| crystal | space group | method | remark | result |
|---|---|---|---|---|
| Y₂Al₂C₃ (yttrium aluminum carbide) | #166 | DFT-r2SCAN | - | volumetric mass density 4.55 g/cm3; formation energy with respect to competing phases -10 meV atom⁻¹; cohesive energy of the solid 5.95 eV per atom; density of states at the Fermi energy 0.04 per eV per atom |
| copper containing trace tin at 200 °C under an applied +0.8 GPa | - | LDA | positive pressure is hydrostatic tension | impurity relaxation volume 10.2 Å^3; jump attempt frequency 3.41 THz; Q (impurity diffusion) 1.75 eV; log₁₀ solute diffusivity (cm²/s) -20.67 |
| KCdZrF₇ (potassium cadmium zirconium fluoride) | #63 | DFT-r2SCAN | - | net spin moment 0.00 Bohr magnetons per atom |
| structure no. 035300 of silicon in the +2 charge state, with addition of 2 aluminum and 1 arsenic and removal of 1 silicon atom(s) | - | PBEsol | - | relative energy (starting structure = 0) 0.10 eV |